r²SCAN+U+rVV10 run on VGa2Cl8 (space group C2/c) finished: Curie Weiss temperature = -7.0 K
r²SCAN+U+rVV10 run on VRb2Cl4F (space group P4/mmm) finished: electron mass (along c) = 37 m_e